DFT results

amorphous iron-scandium-boron (74 at.% Fe, 13 at.% Sc and 13 at.% B); DFT-r2SCAN (remark: a learned potential made the glass); harmonic heat capacity (500 K) 0.491 J/(g K); harmonic heat capacity (600 K) 0.497 J/(g K)